DFT results

Cd_Mg in tetragonal MgScIrPt (space group P4mm) (1 in 8) was studied in TM, where its density of states within about 0.4 eV of the Fermi level equals 0.267 states/eV per atom.
A (110)-oriented surface of tetragonal WIr2Al (space group P4/mmm) (10.0 Å film) was studied in r²SCAN+SOC, where its work function equals 4.8 eV.
Hg_Al (4-fold site) in orthorhombic BaPt2Al2 (space group Cmme) (1 in 12) was studied in r²SCAN+SOC, where its density of states within about 0.4 eV of the Fermi level equals 0.502 states/eV per atom.
A (110)-oriented surface of orthorhombic Cu2SnS2Se (space group Cmc21) (11.6 Å film) was studied in DFT-PBEsol, where its ionization potential equals 4.9 eV.
Within DFT-PBEsol, Li_Al in NiAs-type AlAs (1 in 18) (remark: doubtful) is found to have a density of states within about 0.4 eV of the Fermi level of 0.318 states/eV per atom.
Within HSEsol, a (001)-oriented surface of monoclinic Co2PtNi2 (space group C2/m) (12.1 Å film) (remark: doubtful: the run may have ended in a false, metastable or unconverged electronic or spin state) is found to have a density of states within about 0.2 eV of the Fermi level of 0.267 states/eV per atom, a spin polarisation near the Fermi level of -23.45 % and a largest spin moment on one atom of 2.454 μB.
F_O in monoclinic NiC4N2H8O4 (space group C2/m) (1 in 8) was studied in SCAN+rVV10, where its theoretical gap between filled and empty levels equals 1.182 eV.
Hg_Zn in cubic YScAgZn (space group F-43m) (1 in 8) was studied in OFR2 (remark: doubtful: it includes the strain energy of another functional's geometry), where its substitution energy equals -0.4 eV.
V_Pt^{×} in tetragonal Pt2Pd3 (space group I4/mmm) (25-atom cell) was studied in optB88-vdW, where its density of states within about 0.4 eV of the Fermi level equals 1.639 states/eV per atom.
Within HISS+SOC, a (11-20)-oriented surface of trigonal Hf2S (space group P-3m1) (8.5 Å film) (remark: doubtful: it includes the strain energy of another functional's geometry) is found to have a surface energy of 2.0 J/m².
V_S^{×} (site 6 of 9) in a sheet of W2Mo3S9Se (30-atom cell) was studied in DFT-r2SCAN (remark: doubtful), where its electron affinity equals 4.7 eV.
V_N^{×} (next to 3 Hf and 3 Zr) in trigonal HfZr2TaN4 (space group P3m1) (32-atom cell) was studied in DFT-r2SCAN, where its mean outward shift of the defect site's first shell of neighbours equals 0.022 Å and its largest shift of a host atom equals 0.042 Å.
Within r²SCANh, V_In^{×} (site 6 of 6) in monoclinic ordered In0.75Al0.25N (space group Pm) (32-atom cell) is found to have a theoretical widest gap near the Fermi level of 1.032 eV, a theoretical gap between filled and empty levels of 1.032 eV, a net spin moment of the cell of 3 μB and a largest spin moment on one atom of 0.601 μB.
ZrTaIr2 (space group P4/mmm) was studied in PET-OMAD-S (machine-learned potential), where its bulk modulus equals 222 GPa.
H_i^{×} in hexagonal LaScCu4 (space group P6/mmm) (24-atom cell) was studied in DFT-r2SCAN, where its density of states within about 0.4 eV of the Fermi level equals 0.652 states/eV per atom.
cubic Rh3Ni (space group Pm-3m) was studied in PET-OMat-S (machine-learned potential), where its bulk modulus equals 231 GPa.